Computed values

HSE06-D3(BJ)//r2SCAN+rVV10 predicts that the reaction La-O-H* + SiH(NMe2)3 → La-O-SiH(NMe2)2* + HNMe2 (next cycle's ligand exchange; following O-H* + LaCp3 → O-La(C5H5)2* + CpH and then O-La(C5H5)2* + H2O → O-La(C5H5)(OH)* + CpH and then O-La(C5H5)(OH)* + H2O → O-La(OH)2* + CpH; the grafted La is bonded to two O and two OH of the surface) on (101) face of α-cristobalite (SiO2) bearing 4.9 single silanols (≡Si–OH) per square nanometre (1.63 nm² cell) (remark: the reference surface relaxed to a lower form; the starting fragment isn't quite the equation's) has a theoretical thin-slab band gap including surface states before the reaction of 6.65 eV, a highest occupied level of the slab relative to the vacuum level before the reaction of -7.89 eV, a lowest unoccupied energy level of the starting slab with respect to vacuum of -1.24 eV, a theoretical electronic gap of the thin slab model with its surface states following the reaction and release of any volatile product of 5.38 eV, a vacuum-referenced highest occupied level of the reacted slab once any volatile product has desorbed of -6.02 eV and a position of the reacted slab's lowest empty electronic state relative to E_vac after release of any product gas of -0.64 eV.

HSE06-D3(BJ)//r2SCAN+rVV10 predicts that the etch step (*N)2SiF2 + HF(g) + H2O(g) → (*N)SiF3 + *NH + H2O(g) (HF breaking the Si-N back bond, with H2O as the proton's relay; once the site has reacted with 1 HF; the site also has a dative bond to *NH) on amorphous Si3N4 with 4.3 NH2 and 4.3 NH per nm² (at the Si that starts bonded to F at 1.64, F at 1.68, N at 1.86, N at 1.96 and N at 1.96 Å, whose 1.86 Å bond breaks, 1.16 nm² cell) (remark: one patch of a glass that a learned potential made; one site of one small amorphous model; the surface is metastable, as it has a lower form) has a theoretical band gap of the thin slab before the reaction step, including surface states of 4.63 eV, a highest occupied level of the slab relative to the vacuum level before reaction of -5.87 eV and a pre-reaction lowest unoccupied energy level of the slab with respect to vacuum of -1.24 eV.